Calculated properties

La2CuFeO6 (C2/m, No. 12)
functional: r2SCAN+U
m_e* (DOS): 1.2 m_e
300 K effective density of conduction-band states N_C: 3.4e+19 cm⁻³
ΔE to next CB (same spin): 1.29 eV
energy distance to the bottom of the conduction band of opposite spin: 1.74 eV
hole effective mass: 0.51 m_e
effective hole mass for density of states calculations: 0.76 m_e

MnZr(AsO4)2 (I-4m2)
functional: r2SCAN+U
m_e* (DOS): 0.50 m_e
300 K effective density of conduction-band states N_C: 8.8e+18 cm⁻³
ΔE to next CB (same spin): 0.40 eV
hole effective mass: 7.8 m_e
effective hole mass for density of states calculations: 7.5 m_e
N_v at room temperature: 5.1e+20 cm⁻³

Sr2Pt(OH)8 (P21/c)
functional: r2SCAN
m_e* (DOS): 6.1 m_e
300 K effective density of conduction-band states N_C: 3.7e+20 cm⁻³
splitting between the lowest and second-lowest conduction bands: 0.00 eV
hole effective mass: 11 m_e
effective hole mass for density of states calculations: 13 m_e
N_v at room temperature: 1.1e+21 cm⁻³

Tl2W3MoO12 (C2/m, No. 12)
functional: r2SCAN+U
m_e* (DOS): 0.60 m_e
300 K effective density of conduction-band states N_C: 1.2e+19 cm⁻³
ΔE to next CB (same spin): 0.31 eV
energy distance to the bottom of the conduction band of opposite spin: 0.31 eV
hole effective mass: 1.5 m_e
effective hole mass for density of states calculations: 1.0 m_e

Cu4Mo5O17 (P-1)
functional: r2SCAN
m_e* (DOS): 5.6 m_e
300 K effective density of conduction-band states N_C: 3.3e+20 cm⁻³
splitting between the lowest and second-lowest conduction bands: 0.01 eV
hole effective mass: 7.0 m_e
effective hole mass for density of states calculations: 5.3 m_e
N_v at room temperature: 3.1e+20 cm⁻³

K2NaInCl6 (P21/c)
functional: r2SCAN+rVV10
m_e* (DOS): 0.73 m_e
300 K effective density of conduction-band states N_C: 1.6e+19 cm⁻³
splitting between the lowest and second-lowest conduction bands: 0.50 eV
hole effective mass: 11 m_e
effective hole mass for density of states calculations: 18 m_e
N_v at room temperature: 1.9e+21 cm⁻³

RbCuZrS3 (Cmcm)
functional: r2SCAN
m_e* (DOS): 2.6 m_e
300 K effective density of conduction-band states N_C: 1e+20 cm⁻³
splitting between the lowest and second-lowest conduction bands: 0.00 eV
hole effective mass: 0.69 m_e
effective hole mass for density of states calculations: 1.4 m_e
N_v at room temperature: 4e+19 cm⁻³

Li3Sc2VO6 (P-1)
functional: r2SCAN+U
m_e* (DOS): 3.1 m_e
300 K effective density of conduction-band states N_C: 1.4e+20 cm⁻³
ΔE to next CB (same spin): 0.99 eV
hole effective mass: 6.6 m_e
effective hole mass for density of states calculations: 11 m_e
N_v at room temperature: 8.6e+20 cm⁻³

Th(TeO3)2 (P21/c)
functional: r2SCAN
m_e* (DOS): 3.3 m_e
300 K effective density of conduction-band states N_C: 1.5e+20 cm⁻³
splitting between the lowest and second-lowest conduction bands: 0.00 eV
hole effective mass: 6.4 m_e
effective hole mass for density of states calculations: 9.0 m_e
N_v at room temperature: 6.7e+20 cm⁻³

CoMn2TiO6 (R3, No. 146)
functional: r2SCAN+U
m_e* (DOS): 6.6 m_e
300 K effective density of conduction-band states N_C: 4.3e+20 cm⁻³
ΔE to next CB (same spin): 0.15 eV
energy distance to the bottom of the conduction band of opposite spin: 1.05 eV
hole effective mass: 1.5 m_e
effective hole mass for density of states calculations: 3.8 m_e

Nb3O2Cl5 (Pnnm)
functional: r2SCAN
m_e* (DOS): 5.2 m_e
300 K effective density of conduction-band states N_C: 3e+20 cm⁻³
splitting between the lowest and second-lowest conduction bands: 0.00 eV
hole effective mass: 4.9 m_e
effective hole mass for density of states calculations: 9.6 m_e
N_v at room temperature: 7.5e+20 cm⁻³

Na2TlCl5 (Cmcm)
functional: r2SCAN+rVV10
m_e* (DOS): 0.69 m_e
300 K effective density of conduction-band states N_C: 1.4e+19 cm⁻³
splitting between the lowest and second-lowest conduction bands: 0.42 eV
hole effective mass: 1.1 m_e
effective hole mass for density of states calculations: 4.3 m_e
N_v at room temperature: 2.3e+20 cm⁻³

TlScSe2 (P63/mmc, No. 194)
functional: r2SCAN+rVV10
m_e* (DOS): 3.4 m_e
300 K effective density of conduction-band states N_C: 1.6e+20 cm⁻³
splitting between the lowest and second-lowest conduction bands: 0.00 eV
hole effective mass: 0.28 m_e
effective hole mass for density of states calculations: 0.34 m_e
N_v at room temperature: 4.9e+18 cm⁻³

LaSe2F (Pm, No. 6)
functional: r2SCAN+rVV10
m_e* (DOS): 0.41 m_e
300 K effective density of conduction-band states N_C: 6.5e+18 cm⁻³
splitting between the lowest and second-lowest conduction bands: 1.39 eV
hole effective mass: 0.71 m_e
effective hole mass for density of states calculations: 0.82 m_e
N_v at room temperature: 1.9e+19 cm⁻³

Sr6ZnRu2O12 (C2/m, No. 12)
functional: r2SCAN
m_e* (DOS): 20 m_e
300 K effective density of conduction-band states N_C: 2.2e+21 cm⁻³
ΔE to next CB (same spin): 0.01 eV
hole effective mass: 3.5 m_e
effective hole mass for density of states calculations: 3.9 m_e
N_v at room temperature: 1.9e+20 cm⁻³

Sr2YFe3O8 (P4/mmm, No. 123)
functional: r2SCAN+U
m_e* (DOS): 3.2 m_e
300 K effective density of conduction-band states N_C: 1.5e+20 cm⁻³
ΔE to next CB (same spin): 0.22 eV
hole effective mass: 0.68 m_e
effective hole mass for density of states calculations: 2.2 m_e
N_v at room temperature: 8.2e+19 cm⁻³

Na3Nd2DyTe6 (C2/m, No. 12)
functional: r2SCAN+rVV10
m_e* (DOS): 1.2 m_e
300 K effective density of conduction-band states N_C: 3.3e+19 cm⁻³
splitting between the lowest and second-lowest conduction bands: 0.27 eV
hole effective mass: 0.58 m_e
effective hole mass for density of states calculations: 1.1 m_e
N_v at room temperature: 2.9e+19 cm⁻³

BaSr2MnS4 (Cmcm)
functional: r2SCAN+rVV10
m_e* (DOS): 0.74 m_e
300 K effective density of conduction-band states N_C: 1.6e+19 cm⁻³
ΔE to next CB (same spin): 0.10 eV
hole effective mass: 2.0 m_e
effective hole mass for density of states calculations: 3.6 m_e
N_v at room temperature: 1.7e+20 cm⁻³

kesterite Cu2ZnSnS4
functional: r2SCAN
m_e* (DOS): 0.13 m_e
300 K effective density of conduction-band states N_C: 1.1e+18 cm⁻³
splitting between the lowest and second-lowest conduction bands: 1.58 eV
hole effective mass: 0.85 m_e
effective hole mass for density of states calculations: 1.1 m_e
N_v at room temperature: 3e+19 cm⁻³

CsDyZnTe3 (Cmcm, No. 63)
functional: r2SCAN+rVV10
m_e* (DOS): 1.2 m_e
300 K effective density of conduction-band states N_C: 3.2e+19 cm⁻³
splitting between the lowest and second-lowest conduction bands: 0.23 eV
hole effective mass: 0.45 m_e
effective hole mass for density of states calculations: 0.74 m_e
N_v at room temperature: 1.6e+19 cm⁻³

Rb4PbP2Se8 (Ibam, No. 72)
functional: r2SCAN+rVV10
m_e* (DOS): 2.2 m_e
300 K effective density of conduction-band states N_C: 8e+19 cm⁻³
splitting between the lowest and second-lowest conduction bands: 0.01 eV
hole effective mass: 4.0 m_e
effective hole mass for density of states calculations: 4.5 m_e
N_v at room temperature: 2.4e+20 cm⁻³

Ba3In2As4 (Pnnm, No. 58)
functional: r2SCAN+rVV10
m_e* (DOS): 0.13 m_e
300 K effective density of conduction-band states N_C: 1.2e+18 cm⁻³
splitting between the lowest and second-lowest conduction bands: 0.24 eV
hole effective mass: 0.39 m_e
effective hole mass for density of states calculations: 0.88 m_e
N_v at room temperature: 2.1e+19 cm⁻³

ZnV3O8 (Cm)
functional: r2SCAN+U
m_e* (DOS): 4.7 m_e
300 K effective density of conduction-band states N_C: 2.5e+20 cm⁻³
ΔE to next CB (same spin): 0.43 eV
energy distance to the bottom of the conduction band of opposite spin: 0.19 eV
hole effective mass: 5.6 m_e
effective hole mass for density of states calculations: 7.2 m_e

Pr6RuBr10 (P-1, No. 2)
functional: r2SCAN+rVV10
m_e* (DOS): 5.9 m_e
300 K effective density of conduction-band states N_C: 3.6e+20 cm⁻³
ΔE to next CB (same spin): 0.01 eV
hole effective mass: 6.3 m_e
effective hole mass for density of states calculations: 4.5 m_e
N_v at room temperature: 2.4e+20 cm⁻³

Ba3ScBi3 (Cmce, No. 64)
functional: r2SCAN+rVV10
m_e* (DOS): 2.0 m_e
300 K effective density of conduction-band states N_C: 6.9e+19 cm⁻³
splitting between the lowest and second-lowest conduction bands: 0.00 eV
hole effective mass: 0.87 m_e
effective hole mass for density of states calculations: 1.0 m_e
N_v at room temperature: 2.6e+19 cm⁻³

BaSe2 (C2/c)
functional: r2SCAN+rVV10
m_e* (DOS): 0.81 m_e
300 K effective density of conduction-band states N_C: 1.8e+19 cm⁻³
splitting between the lowest and second-lowest conduction bands: 0.16 eV
hole effective mass: 1.6 m_e
effective hole mass for density of states calculations: 3.9 m_e
N_v at room temperature: 1.9e+20 cm⁻³

NHS7 (Pnma, No. 62)
functional: r2SCAN+rVV10
m_e* (DOS): 2.6 m_e
300 K effective density of conduction-band states N_C: 1e+20 cm⁻³
splitting between the lowest and second-lowest conduction bands: 0.00 eV
hole effective mass: 2.8 m_e
effective hole mass for density of states calculations: 3.1 m_e
N_v at room temperature: 1.4e+20 cm⁻³

HfOS (P213, No. 198)
functional: r2SCAN
m_e* (DOS): 4.3 m_e
300 K effective density of conduction-band states N_C: 2.2e+20 cm⁻³
splitting between the lowest and second-lowest conduction bands: 0.00 eV
hole effective mass: 1.3 m_e
effective hole mass for density of states calculations: 2.5 m_e
N_v at room temperature: 9.8e+19 cm⁻³

C22H36F8I2N2O2 (P-1, No. 2)
functional: r2SCAN+rVV10
m_e* (DOS): 13 m_e
300 K effective density of conduction-band states N_C: 1.2e+21 cm⁻³
ΔE to next CB (same spin): 0.79 eV
effective hole mass for density of states calculations: 16 m_e
N_v at room temperature: 1.6e+21 cm⁻³
energy separation to the next valence band of the same spin: 1.23 eV

C14H28CuN2O12S2 (P-1)
functional: r2SCAN+rVV10
m_e* (DOS): 15 m_e
300 K effective density of conduction-band states N_C: 1.4e+21 cm⁻³
ΔE to next CB (same spin): 2.58 eV
energy distance to the bottom of the conduction band of opposite spin: 2.59 eV
hole effective mass: 5.0 m_e
effective hole mass for density of states calculations: 6.4 m_e

SrCuHg2F8 (P-1, No. 2)
functional: r2SCAN
m_e* (DOS): 0.42 m_e
300 K effective density of conduction-band states N_C: 6.9e+18 cm⁻³
ΔE to next CB (same spin): 0.46 eV
energy distance to the bottom of the conduction band of opposite spin: 0.12 eV
hole effective mass: 18 m_e
effective hole mass for density of states calculations: 11 m_e

KLiPdF6 (P312)
functional: r2SCAN
m_e* (DOS): 23 m_e
300 K effective density of conduction-band states N_C: 2.7e+21 cm⁻³
splitting between the lowest and second-lowest conduction bands: 0.01 eV
hole effective mass: 20 m_e
effective hole mass for density of states calculations: 24 m_e
N_v at room temperature: 3e+21 cm⁻³